Formula	Symmetry	System	Functional	Remark	Result
alpha-GaPO4	P3121	interstitial lithium atom	r2SCAN with HSE06 band edges	further charges may be stable	N_unpaired (q = +1) 0.00; N_unpaired (q = 0) 1
beta-MgMoO4	C2/m	interstitial hydrogen atom	r2SCAN with HSE06 band edges	-	N_unpaired (q = +1) 0.00; N_unpaired (q = 0) 1; N_unpaired (q = -1) 0.00
Sr2Zr3O8	C2/m	interstitial O	r2SCAN with HSE06 band edges	further charges may be stable	N_unpaired (q = +3) 1; N_unpaired (q = +2) 0.00; N_unpaired (q = +1) 1; N_unpaired (q = 0) 0.00; N_unpaired (q = -2) 0.00
monoclinic La1 O12 Y7	C2/c	substitutional fluorine impurity at the oxygen site, crystallographic site 8f, atomic coordinates (0.13, 0.36, 0.03)	r2SCAN with HSE06 band edges	further charges may be stable	N_unpaired (q = +1) 0.00; N_unpaired (q = 0) 1
Cu3Ga3SiSe8	P-4	F on Se's site, site 4h at 0.25 0.25 0.39	r2SCAN with HSE06 band edges	-	N_unpaired (q = +1) 0.00; N_unpaired (q = 0) 1; N_unpaired (q = -1) 0.00
orthorhombic Li1 O5 Te1 V1	P212121	substitutional cobalt impurity at the lithium site	r2SCAN with HSE06 band edges	further charges may be stable	N_unpaired (q = +1) 3
tetragonal O8 Si1 Zr3	I-42m	zirconium-site vacancy, Wyck. 4d, x/a = 0, y/b = 0.5, z/c = 0.25	r2SCAN with HSE06 band edges	further charges may be stable	N_unpaired (q = +1) 1; N_unpaired (q = 0) 2; N_unpaired (q = -1) 1; N_unpaired (q = -3) 1; N_unpaired (q = -4) 0.00
monoclinic Ba2BiSbO6	-	oxygen-site vacancy, on the 4i (0.27, 0, 0.21) site	r2SCAN with HSE06 band edges	-	N_unpaired (q = +2) 0.00; N_unpaired (q = 0) 0.00; N_unpaired (q = -1) 1; N_unpaired (q = -2) 0.00
triclinic Cu1 O6 Y3	P-1	substitutional nitrogen impurity at the oxygen site, on the 2i (0.15, 0.29, 0.39) site	r2SCAN with HSE06 band edges	-	N_unpaired (q = +3) 0.00; N_unpaired (q = +2) 1; N_unpaired (q = +1) 0.00; N_unpaired (q = 0) 1; N_unpaired (q = -1) 0.00
matlockite-type NdOCl	-	chlorine-site vacancy	r2SCAN with HSE06 band edges	further charges may be stable	N_unpaired (q = +1) 0.00; N_unpaired (q = 0) 1; N_unpaired (q = -1) 0.00
orthorhombic BaF2	Pnma	interstitial Li	r2SCAN with HSE06 band edges	further charges may be stable	N_unpaired (q = +1) 0.00; N_unpaired (q = 0) 1
tetragonal Ca1 Cu1 F1 S1	P4/nmm	substitutional manganese impurity at the copper site	r2SCAN with HSE06 band edges	-	N_unpaired (q = +1) 5; N_unpaired (q = 0) 4; N_unpaired (q = -1) 3